Calculated properties

| Compound | Symmetry | Case | Functional | Electronic DOS in a window of about ±0.2 eV centered on the Fermi energy [states/eV per atom] |
|---|---|---|---|---|
| Sc₅SiTe₄(100) slab | I4/m, no. 87 | 4.5-Å-thick slab | hybrid DFT (HSE06) | 0.398 |
| ordered Ba₀.₇₅Sr₀.₂₅(001) slab | Cmcm, no. 63 | 6.8-Å-thick slab | r2SCAN+SOC | 1.302 |